Computed values

Si: the Si(001) surface with 1 Cl and 2 Ge added, structure cd0fb3 / PBEsol / energy referenced to the starting point: -1.32 eV
HfO2: monoclinic HfO2 with 2 O added, in charge state −2, structure e446fa / PBEsol / energy referenced to the starting point: -0.07 eV